Calculated properties

Calculations on the dissociation step *Rh(CH2CHCH2)(CO)2 → *Rh(CH2CHCH2)(CO) + *CO on H/Rh(211) with 11.2 H atoms per nm² already on the surface (1.07 nm² surface supercell) with rev-vdW-DF2 (remark: this method missed its lab check on clean surfaces' barriers; it binds differently on the clean surface) yield a change in transition-state energy from the clean surface, with both energies relative to the gas of 1.06 eV.